First-principles data

Formula; Space group; Case; Functional; Remark; Log10 of the diffusivity in m²/s (100 °C); Log10 of the diffusivity in m²/s (400 °C); Log10 of the diffusivity in m²/s (800 °C); Activation energy of diffusion (Arrhenius slope at 400 °C) [eV]; Log10 of the diffusion prefactor D0 in m²/s (400 °C)
Ti; P63/mmc; B migration by the interstitial mechanism, in the fastest direction, within the (001) plane; RPBE + harmonic transition-state theory on rescaled r2SCAN geometries and vibrations; the same calculation in r2SCAN missed its lab check on diffusivities; -22.1; -14.8; -11.4; 1.21; -5.7